Computed values

Compound & Symmetry & Case & Functional & Remark & Result \\
\hline
TiSnTe4 & P3m1 & - & rev-vdW-DF2 & - & mean density of states in a window of roughly ±0.4 eV centred on EF 0.596 states/eV per atom \\
fluorite-type Al₂Cu & Fm3̄m, cubic & neutral Cu vacancy, 48-atom cell, Cu-rich & r2SCAN & - & defect formation enthalpy ΔHf 1.69 eV \\
(0001) quartz-type GeO₂ surface & - & 7.5 Å film & PBE+D3(BJ) & doubtful: it includes the strain energy of another functional's geometry & E_surf 1.14 J/m^2 \\
Au3 In1 & Pmmn, orthorhombic & neutral Au vacancy (site 1 of 2), 32-atom cell & PBEsol & - & average outward breathing displacement of the defect's nearest neighbours -0.059 angstrom; largest displacement of a host atom 0.127 angstrom \\
Cu & - & thin (001)-oriented layer, about 14 Å thick, with Pd for the outermost Cu & WC & - & vacuum work function 5.25 eV \\
alpha-SnO & - & two-dimensional crystal, 1 layer & LDA & - & energy of cleavage 0.50 J/m^2 \\
(112̄0) ordered Ga₀.₅Al₀.₅As₀.₅Sb₀.₅ surface & R3m, rhombohedral & 12.6 Å film & rSCAN & - & electron affinity (EA) 4.18 eV \\
O10 Pd1 Pt1 Se4 & P1̄, triclinic & - & rVV10 & - & average distance d_avg from Pd to the 4 nearest atoms 2.063 angstrom \\
wurtzite CdS & - & Cd-site Mg, 1 in 18 & PBEsol & - & ΔE_sub -1.56 eV \\
Pd1 Pt3 Sb8 & R3̄, rhombohedral & - & PBE & - & E_f -0.44 eV per atom \\
Fe1 H2 O2 & - & two-dimensional crystal & HSE03 & doubtful: the result may owe much to the strain of another method's geometry & electron affinity (EA) 1.25 eV \\
Ga2AsI & Cm & - & r2SCAN & doubtful: it includes the strain energy of another functional's geometry & E_f -0.25 eV per atom \\
(001) C54 TiSi₂ surface & - & 6.4 Å film & PW91 & doubtful: it includes the strain energy of another functional's geometry & E_surf 1.82 J/m^2 \\
Ge1 In1 Mo1 S8 Y1 & I4̄m2, tetragonal & - & PBEsol & doubtful & mean density of states in a window of roughly ±0.4 eV centred on EF 0.265 states/eV per atom \\
Ge3 Ni3 Ta1 Ti2 & Amm2, orthorhombic & - & PBEsol & - & volume per atom 13.6 A^3/atom \\
B2AsSb & R3m & (11-20) surface, 5.3 Å film & HSE06 & - & vacuum work function 5.55 eV \\
(112̄0) ordered AlP₀.₅As₀.₅ surface & R3m, rhombohedral & 9.9 Å film & PBEsol & - & calculated band gap 0.76 eV \\
ordered Sn₀.₅Ge₀.₅Te₀.₇₅Se₀.₂₅ & Cm, monoclinic & - & MACE-MPA-0 (machine-learned potential) & - & elastic Debye temperature θD 157.8 K \\
(101) ordered Sr₀.₅Ca₀.₅F₂ surface & P4/mmm, tetragonal & 12.9 Å film & PBE+D3(BJ) & - & electron affinity (EA) 1.16 eV \\
(110) Fe1 Mn1 Pd1 Si1 surface & F4̄3m, cubic & 4.1 Å film & PBEsol & - & vacuum work function 4.61 eV \\
Hf1 N3 Ti1 V1 & Imm2, orthorhombic & - & PBE & - & E_f -1.47 eV per atom \\
ordered GaSe₀.₂₅S₀.₇₅ & Cm, monoclinic & - & rev-vdW-DF2 & - & reciprocal of the direction-averaged inverse hole effective mass 0.360 m_e \\
Nb₂CAs MAX phase & - & C-site N, 25% N & SCAN & - & mean density of states in a window of roughly ±0.4 eV centred on EF 0.383 states/eV per atom \\
Cd1 Ge1 Li2 Se4 & I4̄2m, tetragonal & Cd-site Zn, 1 in 5 & r2SCAN & - & ΔE_sub 0.01 eV \\